PBE0-D3(BJ)//ωB97X-D3(BJ) run on electron-impact ion-pair formation from gas-phase TiF4(NH3) giving TiF3(NH3)⁺ and F⁻ (remark: not checked against measurements) finished: thermochemical threshold energy at 0 K = 9.26 eV
r²SCAN-D4//ωB97X-D3(BJ) run on the gas-phase dissociative ionization e⁻ + W(O)Me → WMe + O⁺ + 2 e⁻ (remark: not checked against measurements) finished: thermochemical threshold energy at 0 K = 21.07 eV
r²SCAN-D4//ωB97X-D3(BJ) run on gas-phase reaction e + Ir(O2CH)2 → Ir(O2CH)⁻ + O2CH (dissociative attachment, rearranged anion) (remark: not checked against measurements; a ground state's spin is unsure) finished: thermochemical threshold energy at 0 K = 2.85 eV
PBE0-D3(BJ)//ωB97X-D3(BJ) run on dissociative electron capture by gaseous SeOF2 to give SeF2 + O⁻ (remark: not checked against measurements) finished: thermochemical threshold energy at 0 K = 3.10 eV
r²SCAN-D4//ωB97X-D3(BJ) run on electron-impact ion-pair formation from gas-phase PtOBr2 giving PtOBr⁺ and Br⁻ (remark: not checked against measurements; a ground state's spin is unsure) finished: thermochemical threshold energy at 0 K = 8.75 eV
PBE0-D3(BJ)//ωB97X-D3(BJ) run on the gas-phase dissociative ionization e⁻ + CoCp(C2H4)2 → CoCp(C2H4) + C2H4⁺ + 2 e⁻ (remark: not checked against measurements; the double hybrid and the other functionals disagree) finished: thermochemical threshold energy at 0 K = 10.69 eV
r²SCAN-D4//ωB97X-D3(BJ) run on electron-impact ion-pair formation from gas-phase NbO2F giving NbOF⁺ and O⁻ (remark: not checked against measurements) finished: thermochemical threshold energy at 0 K = 13.46 eV
ωB97M-V//ωB97X-D3(BJ) run on gas-phase dissociative ionization e⁻ + Ti(OiPr)4 → Ti(OiPr)3⁺ + OiPr + 2 e⁻ (remark: not checked against measurements) finished: thermochemical threshold energy at 0 K = 10.47 eV